tetragonal AlGa (No. 123), at a pressure of 8 GPa; LDA; Fermi velocity averaged over the Fermi surface: 15.67 10⁵ m/s